Task: estimate the r2SCAN meta-GGA result for GdScO2 (space group R-3m).
Answer: ρ_calc 5.59 g/cm3, energy above the lowest-energy combination of other phases 100 meV atom⁻¹ and cohesive energy (E_coh) 6.51 eV per atom

Task: estimate the r2SCAN+rVV10 result for the Ca-Ni-Sn compound CaNi4Sn2 (space group I4/mcm).
Answer: ρ_calc 7.56 g/cm3, energy above the lowest-energy combination of other phases -18 meV atom⁻¹, cohesive energy (E_coh) 4.44 eV per atom and total density of states (TDOS) at EF 0.56 per eV per atom